Crystal  Space group  System  Theory  Remark  Result
wurtzite AlN:Hf with 6.25% cation-site substitution and 2.08% of cation sites vacant for charge compensation  -  (0001) epitaxial film, -2% biaxial strain, alloy modeled by one Al44Hf3N48 SQS, polarization reversal of 48 formula units along the lowest path found without constraints  r²SCAN+rVV10  not checked against measurements  switching barrier 83.3 meV per formula unit
interstitial H in amorphous In-Sn-Zn oxide (In:Sn:Zn = 3:1:2)  -  145-atom sample no. 6  r²SCAN + transition-state theory  a learned potential made the glass; the activation energy is too high, to judge by measurements on In-Ga-Zn oxides  activation energy of the defect's diffusivity (charge +1, 100 to 400 °C) 1.12 eV; log10 of the diffusivity's Arrhenius prefactor in cm²/s (charge +1, 100 to 400 °C) -1.4
4H-SiC  P63mc  vanadium (V, which isn't a vacancy) on Si's site next to interstitial H, on the quasi-cubic site of Si, net spin 0 μB at charge +2 and 1 μB at charge +1  HSE  such values missed their lab check  emission width at 0 K (electron capture at charge +2) 0.35 eV
ordered Ga0.25Al0.75P  P-43m, cubic  Ag dopant on an Al site, ordered phase of the alloy  r²SCAN with HSE06 band edges + a polaron self-interaction correction  less sure for a partly filled d or f shell; may be too deep; a charge may not be stable  transition level above valence band (-1/-2) 1.37 eV; transition level below conduction band (-1/-2) 0.94 eV